First-principles data

r²SCAN gives Al$_2$In$_2$BiAs$_2$Sb in Pmm2 (-1% uniaxial strain along [010]) (remark: doubtful: so small a gap may close between the k-points) a calculated E$_g$ of 0.05 eV.